{"formula": "La2Rh3Al9(110) surface", "sg": "Cmcm, orthorhombic", "case": "top layer Al, then LaRh2Al5", "xc": "DFT (r2SCAN)", "work function [eV]": 4.19}
{"formula": "Sr2Zn2Sb2O(11-20) surface", "sg": "P6_3/mmc, hexagonal", "case": "top layer Sr2Zn2Sb2O, then Sr2Zn2Sb2O", "xc": "DFT (r2SCAN)", "outward displacement of the outermost Zn atoms relative to the slab centre [Å]": -0.18, "outward displacement of the outermost Sb atoms relative to the slab centre [Å]": 0.18, "outward displacement of the outermost O atoms relative to the slab centre [Å]": -0.18}
{"formula": "CaF2", "sg": "Fm-3m", "case": "Y on Ca's site next to interstitial F", "xc": "hybrid DFT (HSE06)", "remark": "the host may rearrange around Y_Ca–F_i(-2); the host may rearrange around Y_Ca(-1)", "binding energy of the complex (positive = bound) for Fermi energy at the conduction band edge [eV]": -0.16}
{"formula": "monoclinic HfO2", "case": "silicon–strontium complex (Si_Hf–Sr_Hf)", "xc": "PBE0", "remark": "some electrons of Si_Hf–Sr_Hf(-4) may be the host's own; some electrons of Si_Hf(-2) may be the host's own", "binding energy of the complex (positive = bound) for (Si_Hf–Sr_Hf)[-4] from Si_Hf[-2] + Sr_Hf[-2] [eV]": -0.23}
{"formula": "NaU2O2Br6", "sg": "Immm, orthorhombic", "xc": "r2SCAN+rVV10", "layer thickness d (between outermost atomic centres) [Å]": 3.80, "centre-to-centre layer separation in the crystal [Å]": 6.45, "closest atomic contact between neighboring layers [Å]": 3.85}
{"formula": "SrMg2N2", "sg": "P-3m1", "case": "Mg vacancy", "xc": "r2SCAN with HSE06 band edges", "(-1/-2) defect level above the top of the valence band [eV]": 0.95, "(-1/-2) defect level below the bottom of the conduction band [eV]": 1.96}
{"formula": "CaNiSiN(001) surface", "sg": "P4/nmm, tetragonal", "case": "top layer CaN, then Si", "xc": "DFT (r2SCAN)", "work function [eV]": 2.08}
{"formula": "CeFe2Al10(110) surface", "sg": "Cmcm, orthorhombic", "case": "top layer a half layer of Al, then Al", "xc": "DFT (r2SCAN)", "work function [eV]": 4.32}